First-principles data

Within r2SCAN+rVV10 with HSE06 band edges, Sr2In2O5(100) on BaSnO3(100) is found to have a VBO (Sr2In2O5 − BaSnO3) of 2.43 eV and a CBO (Sr2In2O5 − BaSnO3) of 2.15 eV. MgCN2(11-20) on GeS(100) was studied in r2SCAN+rVV10 with HSE06 band edges, where its VBO (MgCN2 − GeS) equals -0.716 eV and its CBO (MgCN2 − GeS) equals 2.62 eV. Within r2SCAN+rVV10 with HSE06 band edges, C2/c Lu2SiO5(20-1) on Pnma SnS(100) is found to have a VBO (Lu2SiO5 − SnS) of -2.75 eV and a CBO (Lu2SiO5 − SnS) of 2.54 eV. Within r2SCAN+rVV10 with HSE06 band edges, Cs2PtCl6(111) on BaNiF6(11-20) is found to have a VBO (Cs2PtCl6 − BaNiF6) of 2.66 eV and a CBO (Cs2PtCl6 − BaNiF6) of 1.83 eV. Within r2SCAN+rVV10 with HSE06 band edges, Fd-3m La2Zr2O7(110) on Cc Cu2GeSe3(010) is found to have a VBO (La2Zr2O7 − Cu2GeSe3) of -2.44 eV and a CBO (La2Zr2O7 − Cu2GeSe3) of 2.62 eV. Within r2SCAN+rVV10 with HSE06 band edges, ZnRh2O4(111) on WSe2(0001) is found to have a VBO (ZnRh2O4 − WSe2) of -0.691 eV and a CBO (ZnRh2O4 − WSe2) of 0.827 eV. AlInP2(100) [zincblende (110)] on MoO3(100) was studied in r2SCAN+rVV10 with HSE06 band edges, where its VBO (AlInP2 − MoO3) equals 2.72 eV and its CBO (AlInP2 − MoO3) equals 1.70 eV. Within r2SCAN+rVV10 with HSE06 band edges, Ag3PO4(110) on cubic ZrO2(110) is found to have a VBO (Ag3PO4 − ZrO2) of 0.796 eV and a CBO (Ag3PO4 − ZrO2) of -2.43 eV. Within r2SCAN+rVV10 with HSE06 band edges, R3c Ag3AsSe3(11-20) on I4/mmm Ba2HfS4(110) is found to have a VBO (Ag3AsSe3 − Ba2HfS4) of 1.10 eV and a CBO (Ag3AsSe3 − Ba2HfS4) of 0.823 eV. RuP2(001) on WSe2(0001), lattice match 2 was studied in r2SCAN+rVV10 with HSE06 band edges, where its VBO (RuP2 − WSe2) equals 0.209 eV and its CBO (RuP2 − WSe2) equals -0.161 eV. LaN(100) on La2Hf2O7(110) was studied in r2SCAN+rVV10 with HSE06 band edges, where its VBO (LaN − La2Hf2O7) equals 2.87 eV and its CBO (LaN − La2Hf2O7) equals -2.39 eV. Fd-3m MgSc2S4(100) on P-4m2 Si3Ge(110) [diamond structure (100)], fit 2 was studied in r2SCAN+rVV10 with HSE06 band edges, where its VBO (MgSc2S4 − Si3Ge) equals -1.37 eV and its CBO (MgSc2S4 − Si3Ge) equals 0.409 eV. HfS2(0001) on Rb2HgO2(101) was studied in r2SCAN+rVV10 with HSE06 band edges, where its VBO (HfS2 − Rb2HgO2) equals -0.891 eV and its CBO (HfS2 − Rb2HgO2) equals -2.44 eV. Within r2SCAN+rVV10 with HSE06 band edges, Fd-3m MgIn2S4(100) on F-43m ZnSe(100) is found to have a VBO (MgIn2S4 − ZnSe) of -0.517 eV and a CBO (MgIn2S4 − ZnSe) of -0.131 eV. Within r2SCAN+rVV10 with HSE06 band edges, BaTe2(100) on MoSe2(0001) is found to have a VBO (BaTe2 − MoSe2) of 0.964 eV and a CBO (BaTe2 − MoSe2) of 0.643 eV. Within r2SCAN+rVV10 with HSE06 band edges, I4/mmm CaO2(001) on Pnma Sr2Ge(100) is found to have a VBO (CaO2 − Sr2Ge) of -3.16 eV and a CBO (CaO2 − Sr2Ge) of 1.17 eV.